hydroxylated α-Al2O3(0001), with 15.3 bridging OH per nm², band of the bend of CH bonded to two C and Ru (mixed with the C-C stretch of CH bonded to two C and Ru; the 4th highest in wavenumber of 7 such; 2 modes per cell) at the reacting site after the step Ru(chd)(CO)3 → Ru(chd)(CO)2* + CO (chd = 1,3-cyclohexadiene), 1.4 nm² cell by r2SCAN+rVV10 (remark: the product may have lower forms) → relative weight of the specified vibration in the band 52 %